Q: What does HSE06 hybrid DFT give for near-interfacial V_O in an amorphous Al$_2$O$_3$/In$_3$GaZn$_2$O$_8$ bilayer, both layers amorphous (2.6 Å into the amorphous In3GaZn2O8 from interface 1, total charge +2, reaction: among the atoms of H in the O vacancy + H on a nearby anion, a step that breaks In-H, Zn-H and O-H and forms In-H and O-H) (remark: one path at one site in one model; a more direct path may be much lower; not checked against measurements)?
A: The energy barrier from the initial state to the transition state is 1.96 eV and the energy of the transition state relative to the final state is 1.86 eV.

Task: estimate the ωB97M-V//r2SCAN+rVV10 result for EtCOOH adsorbed on hydroxylated anatase TiO2(001), with 4.7 terminal OH per nm² (coverage 0.78 per nm², intact) (remark: not checked against measurements; the real surface's reconstruction is left out).
Answer: binding energy to the surface (negative if bound) -0.89 eV

Q: What does rev-vdW-DF2 give for the band of the bend of NH bonded to two Si (the higher in wavenumber of 2 such; one mode per cell) at the reacting site before the step N-H* + SiMe3Cl → N-SiMe2Cl* + CH4 on NH$_2$/NH-terminated β-Si$_3$N$_4$(0001) (6.0 NH$_2$ nm⁻², 6.0 NH nm⁻²) (supercell cross-section 1.5 nm²) (remark: not checked against measurements)?
A: The infrared intensity per cell for polarization perpendicular to the surface is 8.3 km/mol.

Task: estimate the transition-state theory on ωB97M-V//PBE0-D3(BJ) result for the gas-phase reaction Zr(MeCp)2Me(OMe) + HF → Zr(MeCp)MeF(OMe) + MeCpH (remark: not checked against measurements; the barrier from the reactants' complex may be much higher).
Answer: base-10 logarithm of the per-molecule reaction rate in s⁻¹ at 200 °C and p(co-reactant) = 100 Pa -3.1, base-10 logarithm of the per-molecule reaction rate in s⁻¹ at 300 °C and p(co-reactant) = 100 Pa -2.2 and base-10 logarithm of the per-molecule reaction rate in s⁻¹ at 400 °C and p(co-reactant) = 100 Pa -1.5

Q: What does ωB97M-V//ωB97X-D3(BJ) give for the dipolar dissociation (DD) channel e⁻ + CF$_2$Br → F⁻ + [CFBr]⁺ + e⁻ (gas phase) (remark: not checked against measurements)?
A: The thermochemical threshold E$_{th}$(0 K) is 10.49 eV.

Q: What does r2SCAN+rVV10 give for the band of the Si-O stretch of O bonded to Hf and Si (one mode per cell) at the reacting site after the step O-H* + Hf(NEtMe)4 → O-Hf(NEtMe)3* + HNEtMe on low-cristobalite SiO$_2$(101) (single-silanol coverage: 4.9 nm⁻²) (supercell cross-section 1.6 nm²) (remark: the product may have lower forms)?
A: The average bond length for the stretching mode is 1.592 angstrom, the Cartesian force constant of the bonded pair projected onto the bond axis is 28.8 eV/Å² and the share of the assigned vibration in the band is 26 %.

Q: What does harmonic transition-state theory on RPBE//rev-vdW-DF2 give for the reaction Co(CH2CHCH2)(CO)3* → Co(CH2CHCH2)(CO)2* + CO* on Co/Si-terminated CoSi(100) precovered with 3.8 CO per nm² (cell cross-section 1.56 nm^2) (remark: the barrier may be too high, as the path starts above the reactants' lowest state; an earlier saddle may be higher)?
A: The decadic logarithm of the forward rate coefficient in s⁻¹ at 200 °C is 13.0, the decadic logarithm of the forward rate coefficient in s⁻¹ at 300 °C is 13.1, the decadic logarithm of the forward rate coefficient in s⁻¹ at 400 °C is 13.1 and the log10(reaction probability per collision from the gas) at 300 °C, site blocking by the layer ignored is -8.0.

Q: What does r2SCAN+rVV10 give for the reaction O-H* + Hf(MeCp)2Me(OMe) → O-Hf(MeCp)2Me* + MeOH (Hf(MeCp)2Me(OMe) = methoxo(methyl)bis(methylcyclopentadienyl)hafnium) at a full inhibitor layer of bis(dimethylamino)dimethylsilane (bound by SiMe2(NMe2)2 + H* → SiC4H12N* + C2H7N; 1.7 per nm²), less one molecule per cell, on OH-terminated amorphous HfO$_2$ (6.7 OH nm⁻²) (simulation cell cross-section 1.19 nm²) (remark: one patch of a glass that a learned potential made)?
A: The shorter reacting H-O distance at the transition state is 1.04 angstrom, the longer of the two H-O distances involved in the reaction at the transition state is 1.48 angstrom, the shorter reacting Hf-O distance at the transition state is 2.17 angstrom and the longer of the two Hf-O distances involved in the reaction at the transition state is 2.73 angstrom.

Q: What does r2SCAN+rVV10 give for polar orthorhombic (Pca21) ZrO$_2$ with Sr on 3.12% of the cation sites and compensating vacancies on 1.56% of the O sites (single-domain (111) epitaxial film at -3% in-plane biaxial strain, single Zr$_{31}$SrO$_{63}$ SQS, 1 ∥ long axis, 3 ∥ polarization defined relative to the fluorite phase) (remark: not checked against measurements)?
A: The piezoelectric tensor element e33 is -3.00 C/m2, the piezoelectric tensor element e31 is -1.25 C/m2, the piezoelectric tensor element e32 is -2.65 C/m2, the piezoelectric tensor element e15 is -0.13 C/m2 and the piezoelectric tensor element e24 is 0.71 C/m2.

Q: What does RPBE on r2SCAN+rVV10 geometries give for single Hf atom on freestanding monolayer 1H-MoSe$_2$ with a V_Mo defect (remark: the same calculation in r2SCAN+rVV10 missed its lab check)?
A: The binding energy at the most stable site, relative to the free atom (positive = bound) is 11.78 eV, the E$_{TS}$ − E$_{free}$ atom for penetration through the sheet is -5.43 eV, the energy at the global minimum site vs. adatom on the pristine sheet is -10.31 eV and the energy change from an adatom on the pristine sheet to the transition state for crossing the sheet is -3.96 eV.

Q: What does r2SCAN meta-GGA give for interstitial O near the interface of amorphous Al2O3 on amorphous InGaZnO4 (3.9 Å into the amorphous InGaZnO4 from interface 1, bonded to 1 Ga + 2 O at charge +2, bonded to 1 Ga + 2 In at charge -2) (remark: one site in one model; its depth differs with its charge; the same calculation in HSE06 missed its lab check)?
A: The disproportionation energy U_eff for 2 D^q → D^(q+1) + D^(q−1), q = 0 is 0.45 eV.

Task: estimate the HISS result for a Si dangling bond (backed by three Si, a model of the Pb1 centre) with P in place of the Si near the interface of Si4O5N2 on Si(001) (1.1 Å into the Si from interface 2) (remark: one site in one model; shallow levels aren't counted).
Answer: Fermi-level-independent charge state within the band gap of Si 0.00 e